Task: estimate the r²SCAN result for La3Y5Al8O24 (space group Pm).
Answer: bulk modulus 202 GPa

Task: estimate the r2SCAN+rVV10 result for hexagonal Cu1 Sr2 Zn1 (space group P6$_3$/mmc).
Answer: shear modulus G 9 GPa and elastic modulus 25 GPa